Calculated properties

* tantalum tungsten carbide Ta2WC3 (I4/mmm), (001) surface plane, 19.8 Å slab: DFT-LDA (remark: doubtful: it includes the strain energy of another functional's geometry) surface energy 1.73 J/m2
* Zr2NbCN2 (P-3m1): DFT (r2SCAN) density of states within about 0.2 eV of the Fermi level 0.303 states/eV per atom
* intermetallic Ti2NbMo3 (C2), iron atom occupying a molybdenum lattice site (FeMo) (next to 6 Mo, 4 Nb and 4 Ti), 1 of 12 replaced: DFT (PBEsol) substitution energy 0.18 eV
* intermetallic Sr4Mg3Ag, (110)-oriented film, slab thickness of about 11 Å, indexed in the ordered cell, Sr atoms nearest the surface replaced with Ba: DFT (PBEsol) work function 2.62 eV